Calculated properties

Within hybrid DFT (HSE06), aluminum incorporated on the gallium sublattice in gallium nitride (GaN) is found to have an only stable charge state q of 0.00 e.